Crystal, Space group, Method, Remark, Formation energy [eV/atom]
Sn5Ge3O8, P4mm, LAK, doubtful: it includes the strain energy of another functional's geometry, -1.32
Au7Li, I4/mmm, PBEsol, -, -0.18
HfTa3C3Si, R3m, HSE06, doubtful: it includes the strain energy of another functional's geometry, -0.69
MoIr3, I4/mmm, SevenNet-0 (machine-learned potential), -, -0.34
Zr3Pt2NiSi3, Imm2, SCAN, doubtful: it includes the strain energy of another functional's geometry, -1.15
SbGa4NAs4, R3m, HSE06, -, -0.18
Cr2Ru, Fd-3m, PBEsol, -, 0.03
Co2Sn3, P63/mmc, r²SCAN, -, 0.10